Calculated properties

r2SCAN (VASP) run on Ru in Fm-3m, Rh substituting for Ru at an intrinsic stacking fault (ISF) on (111) (remark: this method missed its lab check) finished: Δγ per 1% of sites (dilute random solution estimate) = 12.2 mJ/m²
r2SCAN run on Pt in Fm-3m, Zr solute atom at an Pt lattice site, coherent TB on (111), (remark: this method missed its lab check) finished: Δγ per 1% of sites (dilute random solution estimate) = -6.5 mJ/m²
r2SCAN (VASP) run on Al in Fm-3m, W on Al's site at the coherent twin boundary on (111) (remark: this method missed its lab check; the reference site may not be converged) finished: Δγ per 1% of sites (dilute random solution estimate) = 9.9 mJ/m²
r2SCAN (VASP) run on Au in Fm-3m, Ge substituting for Au at an intrinsic stacking fault (ISF) on (111) (remark: this method missed its lab check) finished: Δγ per 1% of sites (dilute random solution estimate) = -3.3 mJ/m²
r2SCAN run on Rh in Fm-3m, Ru substituting for Rh at an intrinsic stacking fault (ISF) on (111) (remark: this method missed its lab check) finished: Δγ per 1% of sites (dilute random solution estimate) = -4.7 mJ/m²
r2SCAN run on Cu in Fm-3m, Cu-site Sb at the (111) ESF (remark: this method missed its lab check) finished: Δγ per 1% of sites (dilute random solution estimate) = -12.9 mJ/m²
r2SCAN run on Ir in Fm-3m, Mo solute atom at an Ir lattice site, coherent TB on (111), (remark: this method missed its lab check; the reference site may not be converged) finished: Δγ per 1% of sites (dilute random solution estimate) = -9.6 mJ/m²
r2SCAN run on Hf in P63/mmc, Nb on Hf's site at the I2 stacking fault on (0001) (remark: this method missed its lab check) finished: Δγ per 1% of sites (dilute random solution estimate) = -10.3 mJ/m²